{"compound": "SrPt2InSb", "space_group": "P21/m", "system": "(100) surface, 9.4 Å film", "method": "PET-MAD-S 1.6 (machine-learned potential)", "surface energy [J/m2]": 0.76}
{"compound": "Ti₂TaMo₃", "space_group": "P4mm", "system": "(110) surface plane, slab thickness = 4.4 Å", "method": "r2SCAN+SOC", "work function [eV]": 4.51}
{"compound": "NbW₃Se₈", "space_group": "Imm2", "method": "r²SCAN", "density of states within about 0.4 eV of the Fermi level [states/eV per atom]": 0.266}
{"compound": "RhCu₄Zn₅", "space_group": "P4/mmm", "system": "(101) surface plane, slab thickness = 11.6 Å", "method": "PBEsol", "work function [eV]": 4.37}
{"compound": "CaB₂N₃H₁₃", "space_group": "P2₁/c", "system": "C_N defect (site 3 of 3), on 1 of 12 sublattice sites", "method": "rVV10", "theoretical gap between filled and empty levels [eV]": 1.703}
{"compound": "Pb3S2Br2", "space_group": "C2/m", "system": "(001) surface, 7.6 Å film", "method": "HSE06", "theoretical smallest direct gap [eV]": 2.439}
{"compound": "SrLa₃Rh₈", "space_group": "R3m", "system": "V_La (q = 0) defect (next to 1 La, 12 Rh and 3 Sr), cell size N_atoms = 36", "method": "r2SCAN+SOC", "density of states within about 0.4 eV of the Fermi level [states/eV per atom]": 0.840}
{"compound": "In₂AlF₆", "space_group": "C2/m", "system": "(010) surface plane, slab thickness = 14.5 Å", "method": "LDA", "density of states within about 0.2 eV of the Fermi level [states/eV per atom]": 0.061}
{"compound": "CuGa₂PSe₂", "space_group": "I4̄m2", "method": "PET-OMAD-S (machine-learned potential)", "bulk modulus [GPa]": 72}
{"compound": "Pb₂Sn₂Se₃Te", "space_group": "Amm2", "method": "PBE0-1/3", "theoretical band gap [eV]": 1.38}
{"compound": "Pa₃P₄", "space_group": "I4̄3d", "system": "Se_P defect, on 1 of 16 sublattice sites", "method": "r2SCAN+SOC", "density of states within about 0.4 eV of the Fermi level [states/eV per atom]": 1.478}
{"compound": "NiAs-type BaO", "space_group": "P6₃/mmc", "expt.": "BaO (cubic, Fm-3m): band gap = 3.8 eV (300 K)", "method": "HSE06", "theoretical band gap [eV]": 3.81}